Computed values

crystal & space group & system & method & result \\
\hline
BaSrC3 & C2/m & - & DFT (r2SCAN) & bulk modulus B$_0$ 57 GPa \\
Ni$_4$O$_3$ & P2/m, no. 10 & - & DFT (r2SCAN) & magnetic moment 0.00 μB per atom \\
YCu4P2 & P42/mnm & - & DFT (r2SCAN) & bulk modulus B$_0$ 132 GPa \\
D022 Ga$_3$Ta(101) slab & - & - & DFT (r2SCAN) & specific surface energy 1.35 J/m2 \\
InHg$_6$As$_3$Se$_{12}$ & R3m, no. 160 & - & r2SCAN+rVV10 & calculated bandgap energy 1.48 eV \\
RuHf$_7$O$_{16}$ & P1, no. 1 & - & DFT (r2SCAN) & magnetic moment 0.00 μB per atom \\
Ag$_2$Pt$_5$Mg & P2/m, no. 10 & - & DFT (r2SCAN) & E$_{form}$ -0.31 eV per atom \\
Mo3OsPt2 & Pmma & - & DFT (r2SCAN) & atomic volume 15.0 Å^3/atom \\
NiMg$_4$O$_6$ & C2/m, no. 12 & nonmagnetic calculation & hybrid DFT (HSE06) & atomic volume 9.6 Å^3/atom \\
Sr4GeSi3O8(OH)8 & P1 & - & HSE06 with spin-orbit coupling where it matters, at 300 K & m*$_{DOS}$,e (HSE06) 0.47 m₀ \\
Hf2ZrC3 & Immm & - & DFT (r2SCAN) & modulus of elasticity in shear 187 GPa; Young's modulus 446 GPa \\
Sr$_2$Na$_3$SbO$_6$ & Fddd, no. 70 & H interstitial & the study of a defect in HSE06 (with r2SCAN's lattice and size correction) & E$_f$(H_i⁺, E$_F$ = E$_{VBM}$) from HSE06 referenced to H$_2$(g) -1.96 eV \\